Calculated properties

Formula	Symmetry	Theory	Density [g/cm³]	Energy above competing phases [meV/atom]	Cohesive energy [eV/atom]	States at Fermi level [per eV per atom]
MnBaAs2	P2_1/m	r2SCAN	5.50	22	3.72	0.05
Rh2CoTe4	C2/m	PBE	8.48	73	4.02	0.58